Computed values

BiF₄(H₂O)⁻ (aq), square pyramidal, singlet | B3LYP-D4/C-PCM with 12 explicit outer waters | mean bond length from Bi to F: 2.221 Å | mean bond length from Bi to water: 2.447 Å | number of hydrogen bonds donated to the outer waters: 2 | number of hydrogen bonds accepted from the outer waters: 7